Calculated properties

HfTiNbSn (P4mm) by DFT (r2SCAN) => E_form -0.3 eV per atom
ScAlN2 (P-4m2), at 4 GPa by r2SCANh => V/N 12 Å3/atom
Hf2GeN (P6_3/mmc) by DFT (PBEsol) => intrinsic resistivity at 300 K 16 μΩ-cm
Ti4AuC2Sb (P-6m2) by DFT (PBEsol) => calculated VBM–CBM gap 0.0 eV